Calculated properties

beta-tin (I4₁/amd, #141) by r2SCAN+rVV10 -> modulus of elasticity in shear 26 GPa, modulus of elasticity in tension 68 GPa; vs measured: shear modulus 20 GPa, Young's modulus 55 GPa (298 K)
tetragonal MnFeAs by DFT (r2SCAN) -> modulus of elasticity in shear 52 GPa, modulus of elasticity in tension 132 GPa